According to HSE06, Cr3 Mo1 Nb2 [R$\bar{3}$m] (+1% biaxial strain in the (0001) plane, other dimensions held) has a lowest zone-center optical phonon frequency (negative if imaginary) of 159.1 cm⁻¹. According to r2SCAN, Rh5 Sb3 [Cmmm] has a lowest zone-center optical phonon frequency (negative if imaginary) of -71.15 cm⁻¹. According to PBEsol, Pb2CdSnSe4 [R3m] (+1.6% uniaxial strain along [0001], other dimensions held) has a lowest zone-center optical phonon frequency (negative if imaginary) of 42.11 cm⁻¹. According to r2SCAN, Mo1 N3 Ti2 Zr6 [C2/m] (-3% uniaxial strain along [010], other dimensions held) has a lowest zone-center optical phonon frequency (negative if imaginary) of 81.26 cm⁻¹. At the SevenNet-l3i5 (machine-learned potential) level, F6 Nb1 Zn1 [P312] (at 15 GPa) shows a lowest zone-center optical phonon frequency (negative if imaginary) of 73.77 cm⁻¹. According to r2SCAN+rVV10, Mg3Sn2ZnO6 [Pm] has a lowest zone-center optical phonon frequency (negative if imaginary) of 81.03 cm⁻¹. At the PBEsol level, manganese disilicide [I4/mcm] shows a lowest zone-center optical phonon frequency (negative if imaginary) of 128.9 cm⁻¹. At the PBEsol level, Nb1 V1 W1 Zr1 [F$\bar{4}$3m] shows a lowest zone-center optical phonon frequency (negative if imaginary) of 149.8 cm⁻¹, an electron-phonon mass enhancement parameter λ of 1.217 and an electronic MFP λ$_{e}$ (T = 300 K) of 1.939 nm. According to r2SCAN+rVV10, tin(II) iodide [P3m1] (+1.12% shear strain between [0001] and [1-100]) has a lowest zone-center optical phonon frequency (negative if imaginary) of 13.77 cm⁻¹. At the PBEsol level, Cs1 Ga1 Te2 [C2/c] shows a lowest zone-center optical phonon frequency (negative if imaginary) of 17.68 cm⁻¹, an ε$_{∞}$ (isotropic average) of 6.002 and a mean long-wavelength refractive index of 2.450. According to PET-MAD-S 1.6 (machine-learned potential), As1 Cu3 S1 Se3 [R3m] (at 4 GPa) has a lowest zone-center optical phonon frequency (negative if imaginary) of 62.85 cm⁻¹. At the r2SCAN level, AlGa3S4 [C2] shows a lowest zone-center optical phonon frequency (negative if imaginary) of -122.9 cm⁻¹, an ε$_{∞}$ (isotropic average) of 7.210 and a mean long-wavelength refractive index of 2.685.